| formula | symmetry | case | method | remark | result |
|---|---|---|---|---|---|
| rhombohedral CsLi2RhCl6 | R-3, No. 148 | - | DFT-LDA | doubtful: it includes the strain energy of another functional's geometry | formation energy -1.59 eV per atom |
| rhombohedral Nb2VMoC4 | R3m, No. 160 | - | r2SCAN meta-GGA | - | volumetric mass density 7.556 g/cm3; average nearest-neighbour interatomic distance 2.165 Å; lattice parameter a 3.099 Å; cell parameter along the c axis 30.19 Å; average Nb-site bond length (6 nearest neighbors) 2.220 Å |
| monoclinic AgHg2GaSe3S | Cm, No. 8 | - | r2SCAN meta-GGA | - | calculated E_gap 0.19 eV |
| cubic Sc3FeO | Pm-3m, No. 221 | ε_biax = -0.5% in the (111) plane | r2SCAN meta-GGA | - | lattice parameter a 4.342 Å; volumetric mass density 4.194 g/cm3; average nearest-neighbour interatomic distance 2.349 Å; shortest O–neighbor distance in the first coordination shell 2.171 Å; maximum first-shell O–neighbour separation r_max 2.171 Å; ε_zz (z normal to the (111) plane) 0.316 % |
| orthorhombic YAgSSe | Cmm2, No. 35 | - | r2SCAN+SOC | - | calculated direct band gap 1.327 eV |
| FeCoPd2P2 | P-4m2 | - | PBEsol+DMFT | - | largest local d moment surviving at long times in the paramagnet 0.265 Bohr magnetons; maximum equal-time d-shell moment 1.672 Bohr magnetons; m*/m_band 1.289 |
| monoclinic Mo3S3Se2Te | Cm, No. 8 | ε_biax = -1.5% in the (001) plane | GFN1-xTB (tight binding) | doubtful: it relaxed to a cell whose proportions differ from the given one's by over 8% | calculated direct band gap 1.407 eV |
| Mg7BeSe8 | P3m1 | - | PET-OMat-S+D3(BJ) (machine-learned potential) | - | bulk modulus K 52 GPa |
| orthorhombic BaCaZnBiAs | Cmc21, No. 36 | - | HISS | - | harmonic average of the effective mass of holes over crystal directions 0.264 m₀ |
| hexagonal Ti2MoC2Si | P-6m2, No. 187 | - | PET-MAD-S 1.6 (machine-learned potential) | - | average volume per atom 11.9 A^3/atom |
| tetragonal PbCdSn2Sb4 | I-4, No. 82 | ε_biax = +1.6% in the (001) plane, all other strains zero | DFT (PBEsol) | without LO-TO splitting | highest optical phonon frequency at Γ 160 cm-1 |
| triclinic CsRb2K3TeS2Se3 | P1, No. 1 | - | vdW-DF3-opt1 | - | average volume per atom 36.0 A^3/atom |